Computed values

Task: estimate the DFT (PBEsol) result for TaRuCo in P63/mmc (remark: without LO-TO splitting).
Answer: highest-frequency Γ mode without LO–TO splitting 268 cm-1

Q: What does MACE-MPA-0 (machine-learned potential) give for AgTiF6 in P-1 (+1% biaxial strain in the (001) plane) (remark: without LO-TO splitting)?
A: The highest-frequency Γ mode without LO–TO splitting is 602 cm-1.

Q: What does DFT (PBEsol) give for InAuHf in F-43m (remark: without LO-TO splitting)?
A: The highest-frequency Γ mode without LO–TO splitting is 163 cm-1.

Task: estimate the r2SCAN meta-GGA result for GaIn5S8 in I-4 (remark: without LO-TO splitting).
Answer: highest-frequency Γ mode without LO–TO splitting 320 cm-1